{"formula": "(0001)-oriented wurtzite Ga₀.₆₇Sc₀.₃₃N between short-circuited tantalum-terminated TaC(111) electrodes", "case": "8 cation planes thick, ordered alloy with zigzag chains of the rarer cation, rock-salt TaC strained to fit the film, abrupt single-domain model, planes counted from the interface that the polarization points away from", "xc": "r²SCAN+rVV10", "remark": "not checked against measurements", "out-of-plane polar shift between the cation and anion sublattices at cation layer 7 [Å]": 0.56, "out-of-plane polar shift between the cation and anion sublattices at cation layer 8 [Å]": 0.53}